## thermal ALD of rhodium on Rh(100) with [RhCl(PF₃)₂]2 as the precursor and NH₃ as the co-reactant, doses: 10 Pa for 2 s then 100 Pa for 10 s, with 5 s purges
a mean-field microkinetic model on rev-vdW-DF2 (worse than guessing on published processes) results
remark: this model missed its lab check; depends on steps whose barriers are unknown; saturation is unsure, as dense layers rebuild the surface; self-limited growth; not yet steady
net Rh growth per cycle (300 °C): 1.7 atoms/nm²